Computed values

With DFT-r2SCAN, we obtain for N at the Σ13 (510) symmetric tilt grain boundary about [001] in fcc Cu (Cu-site substitution at the site of greatest compression, GB area per solute 0.98 nm²) (remark: this method missed its lab check) a segregation energy relative to an interstitial site in bulk Cu (negative = favorable segregation) of -0.34 eV.